{"formula": "gas-phase dissociation HfCl2(OtBu)⁺ → HfCl(OtBu) + Cl⁺", "xc": "ωB97M-V//ωB97X-D3(BJ)", "remark": "not checked against measurements; the spin-orbit correction may lower a closed shell slightly too much", "ΔE of dissociation at 0 K [eV]": 11.10}
{"formula": "gas-phase dissociation HfBr(NMe2)⁺ → HfBr⁺ + NMe2", "xc": "ωB97M-V//ωB97X-D3(BJ)", "remark": "not checked against measurements; spin-contaminated", "ΔE of dissociation at 0 K [eV]": 4.37}
{"formula": "4H-SiC", "case": "gold interstitial (Au_{i})", "xc": "r2SCAN", "Q_Bader(Au), q = +1 [e]": -0.34, "Q_Bader(Au), q = 0 [e]": -0.53, "Q_Bader(Au), q = -1 [e]": -0.21}
{"formula": "bare Cu(111)", "case": "TaCl5 adsorbed, 0.88 nm² cell", "xc": "r2SCAN+rVV10", "adsorption-induced dipole moment per cell, positive if its positive end points away from the surface [e Å]": -0.15, "ΔWF upon adsorption [eV]": 0.33, "zero-point energy (ZPE) contribution to the adsorption energy [eV]": -0.01, "adsorption entropy ΔS_ads at 250 °C and 1 bar, harmonic approximation [J/(mol K)]": -167}
{"formula": "gaseous TaO(OH)2", "case": "name: dihydroxooxotantalum", "xc": "ωB97M-V//ωB97X-D3(BJ)", "Ta 5d character of the orbital vacated on vertical ionization [%]": 57, "Ta 6s character of the orbital vacated on vertical ionization [%]": 36, "RMS radius of the orbital vacated by vertical ionization [Å]": 1.5}
{"formula": "hydroxylated (101) face of α-cristobalite SiO2 with 4.9 OH nm⁻² present as single silanols", "case": "band of the O-H stretch of weakly hydrogen-bonded OH bonded to Si (one mode per cell) at the reacting site before the step O-H* + SiH3(NiPr2) → O-SiH3* + HNiPr2, A_cell = 1.6 nm²", "xc": "rev-vdW-DF2", "remark": "such values missed their lab check in r2SCAN+rVV10", "harmonic frequency [cm-1]": 3540}
{"formula": "short-circuited capacitor of tetragonal P4mm KNbO3(001) with TiC(001) electrodes", "case": "17 cation planes thick, ending in NbO2, rock-salt TiC strained to fit the film, abrupt single-domain model", "xc": "RPBE on r2SCAN+rVV10 geometries", "remark": "the same calculation in r2SCAN+rVV10 missed its lab check; the electrode is strained by up to 8.1%; sensitive to the k-mesh; carriers spilled into the film in r2SCAN+rVV10, so barriers and fields reflect a pinned band edge, not the interface; includes any change in the interface's bonding", "n-type SBH difference between polarization states (away from minus toward the electrode) [eV]": 0.31}
{"formula": "carbon-doped oxide (SiCOH) with one CH3 per Si (amorphous Si22C22O33H66 model)", "case": "one H2 molecule, at the bottleneck of one simulation cell, centered 1.74 Å from the nearest atom of the unperturbed glass, shortest guest–host contact H···H 2.20 Å", "xc": "r2SCAN on r2SCAN+rVV10 geometries", "remark": "not checked against measurements; the glass is a bond-switching model", "activation energy for permeation, from the gas phase to the top of the easiest path through the glass [eV]": 0.14, "E_TS − E_min for diffusion (TS: highest point of the easiest path through the glass, min: lowest-energy site) [eV]": 0.17}
{"formula": "Pd2YSi2", "sg": "I4/mmm", "xc": "PBEsol + Boltzmann transport", "remark": "the same calculation in r2SCAN missed its lab check", "a-axis electron mean free path at 295 K, ρλ/ρ_ph [nm]": 6.63, "c-axis electron mean free path at 295 K, ρλ/ρ_ph [nm]": 8.31, "a-axis electron mean free path at 295 K (current-weighted average) [nm]": 7.92, "c-axis electron mean free path at 295 K (current-weighted average) [nm]": 9.09}
{"formula": "splitting of the silicon model compound SiH(SiH3)(OH)-SiH3 at the Si-Si bond by H3PO4 in water", "case": "with 3 extra water molecules treated explicitly, 1 mol L⁻¹ etchant, direct pathway involving no adduct", "xc": "ωB97M-V/SMD//B3LYP-D4", "remark": "this method missed its lab check", "largest free energy barrier at 25 °C measured from the reactants or any preceding minimum [kJ/mol]": 107.6, "common logarithm of the transition-state theory (TST) rate per bond per second in 1 molar etchant at 25 °C": -6.1, "log10 of the bimolecular Eyring rate constant per bond (L mol⁻¹ s⁻¹, 25 °C, dilute limit)": -6.1}
{"formula": "CH3N(CH2)CH3/Pt(111) adsorption system", "xc": "rev-vdW-DF2", "net adsorbate charge (Bader partitioning of the electron density) [e]": 0.22, "work-function difference between the surface with and without the adsorbate, one adsorbate per 1.29 nm² [eV]": -1.13, "ω_max of the adsorbate (harmonic) [cm-1]": 3042}
{"formula": "gas-phase dissociative ionization e⁻ + InMe(iPr) → InMe⁺ + iPr + 2 e⁻", "xc": "ωB97M-V//ωB97X-D3(BJ)", "remark": "not checked against measurements", "thermochemical threshold at 0 K [eV]": 8.11}
{"formula": "hexagonal GaN", "case": "gallium-on-nitrogen antisite defect (Ga_{N}), spin state with total moment 3 μB for defect charge +1 and 2 μB for defect charge 0", "xc": "r2SCAN", "ΔQ (+1/0) [amu^½ Å]": 1.79, "maximum ionic displacement between the +1 and 0 charge states [Å]": 0.11}
{"formula": "thermal ALD of Ru on Ru(0001) from Ru(dmpd)2, then CH3CH2I, then H2", "case": "doses: 10 Pa for 2 s then 100 Pa for 10 s then 100 Pa for 10 s, with 5 s purges, dmpd: 2,4-dimethylpentadienyl", "xc": "a mean-field microkinetic model on optB88-vdW//rev-vdW-DF2 (worse than guessing on published processes)", "remark": "this model missed its lab check; the model has no sink for the precursor's carbon, so any that stays limits growth; self-limited growth, with solid C favoured", "net growth per cycle (GPC) of Ru at 200 °C [atoms/nm²]": 0.28, "net growth per cycle (GPC) of Ru at 300 °C [atoms/nm²]": 0.71, "net growth per cycle (GPC) of Ru at 400 °C [atoms/nm²]": 0.73}
{"formula": "bare Si(100), with buckled dimers (p(2×2))", "case": "surface Si atom (bonded to 3 Si, and to Zr of the adsorbate; 0.2 Å below the adsorbate-free surface's top heavy atom) beside intact adsorbed ZrCp(NMe2)3, coverage 0.85 per nm²", "xc": "r2SCAN on r2SCAN+rVV10 geometries", "remark": "partly dissociated, with a bond stretched by over 18%", "ground-state QTAIM charge of Si [e]": -0.08, "Bader charge on Si in the core-hole state, including the charge of the hole [e]": -1.33}
{"formula": "[Sn(C6H5N3)(OH)(H2O)2]⁺(aq)", "case": "distorted seesaw, singlet, ligand bound by 1 ring N, protonated at ring N; ligand, in any protonation state: benzotriazole", "xc": "B3LYP-D4/C-PCM with no outer waters", "tin–ring nitrogen bond length [Å]": 2.452, "Sn–O_OH distance [Å]": 2.065, "min. Sn–water bond length [Å]": 2.479, "maximum Sn–O distance to coordinated water [Å]": 2.551}